* BiP9 (P21/c): HSE06 calculated least direct gap 2.48 eV, density 2.91 g/cm³
* tetragonal Ni3Si (trinickel silicide) (I-4): r2SCAN density 7.80 g/cm³, energy above competing phases 82 meV/atom, cohesive energy 4.99 eV/atom, states at Fermi level 0.63 per eV per atom [observed: Ni3Si (Pm-3m): density 7.87 g/cm³]
* ScS (P63/mmc), (10-10) surface: PET-MAD adsorption energy of whole NH3 by a learned potential, which relaxed the structures -1.25 eV
* tetragonal TiThLaCsO6 (P4/nmm): r2SCAN shear modulus 44 GPa, Young's modulus 112 GPa
* trigonal Ni9LaCa5 (P31m): r²SCAN+rVV10 net magnetic moment 0.00 μB per atom
* monoclinic IrSiS (P21/c): r²SCAN+rVV10 calculated band gap 0.13 eV
* tetragonal BeCd4S5 (I-4): r²SCANh volume 22.6 Å³ per atom
* rhombohedral PtY2Te2 (R-3m): r2SCAN density 6.46 g/cm³, energy above competing phases 345 meV/atom, cohesive energy 4.90 eV/atom, states at Fermi level 0.05 per eV per atom
* (100)-oriented orthorhombic RuRhNaO4 surface (Pnma): r2SCAN adsorption energy of F by r2SCAN -0.43 eV
* monoclinic Pd3NiSi4 (P21/m): r2SCAN net magnetic moment 0.00 μB per atom
* Ba2Sr2SiTe2 (I212121): r²SCAN+rVV10 volume 36.4 Å³ per atom
* rhombohedral Al8B4C3 (R-3c): r2SCAN density 2.87 g/cm³, energy above competing phases 99 meV/atom, cohesive energy 5.18 eV/atom